* Zr2VMo3 in R-3m, (0001) surface, ending in half a plane of V over Zr: r²SCAN specific surface energy 2.87 J m⁻²
* FeRh2S4 in Fd-3m, (111) surface, ending in half a plane of Rh over S: r²SCAN specific surface energy 1.18 J m⁻²
* Fe₂Si (diiron silicide) in P3̄m1, (0001) slab, top layer a half layer of Fe, then Si: r²SCAN specific surface energy 1.76 J m⁻²
* Sc2Ni3Si in P63/mmc, (10-10) surface, ending in Sc2Ni over 2 Ni: r²SCAN specific surface energy 1.99 J m⁻²
* BaSr2SnO in P4/mmm, (001) surface, ending in half a plane of Sr2O over BaSn: r2SCAN+rVV10 specific surface energy 0.87 J m⁻²
* GeSi15 in P-1, (21-1) surface, ending in GeSi15 over GeSi15: r²SCAN specific surface energy 1.63 J m⁻²
* Ba₄Mn₃ScO₁₂ in R3̄m, (101̄1) slab, top layer a half layer of Sc, then Ba: r²SCAN specific surface energy 1.09 J m⁻²
* syngenite K₂Ca(SO₄)₂·H₂O, (001) slab, top layer O, then O and S: r²SCAN specific surface energy 0.27 J m⁻²